First-principles data

compound & symmetry & system & theory & remark & result \\
\hline
Gd4NiHf2O12 & P1 & - & r2SCAN & the magnetic order is undecided & largest atom-resolved magnetic moment 6.81 Bohr magnetons; spontaneous magnetization 0.09 T; energy of the lowest non-ferromagnetic order relative to the ferromagnetic state -8 meV per magnetic atom \\
ullmannite-type PdSbS & P213 & (110) surface & RPBE & - & adsorption energy of atomic oxygen at the GGA-RPBE level 1.27 eV; CO adsorption energy (RPBE) -0.70 eV; O adsorption energy minus CO adsorption energy (RPBE) 1.97 eV \\